DFT results

Within DFT (r2SCAN), Ti2Mn12P7 (space group P-6, hexagonal) is found to have a bulk modulus of 122 GPa. Rh4PdIn5 (space group P4/mmm, tetragonal) was studied in DFT (r2SCAN), where its interband ε2 (3 eV) equals 9.4 and its interband ε2 (5 eV) equals 9.0. Within DFT (r2SCAN), Ba2Au3Bi (space group Fmmm, orthorhombic) is found to have a states at the Fermi level of 0.31 per eV per atom. Mg2Ru7O18 (space group P-1, triclinic) was studied in DFT (r2SCAN), where its states at the Fermi level per eV per atom of its element (Ru 4d) equals 0.33 and its states at the Fermi level per eV per atom of its element (O 2p) equals 0.064.